Cu3In2(PO4)4 (P21/c, monoclinic)
functional: r2SCAN meta-GGA
G-modulus: 49.3 GPa
Young's modulus: 126 GPa
Poisson's coefficient ν: 0.28
ρ_calc: 4.49 g/cm^3
bulk modulus B: 92.0 GPa
AU: 0.36
experiment: density 4.519 g/cm³ (monoclinic, calculated from X-ray cell)

titanium vanadium boride (Ti2VB4) (Immm, orthorhombic)
functional: r2SCAN meta-GGA
λ_dip (reflectance): 440 nm
reflectance at the dip: 44 %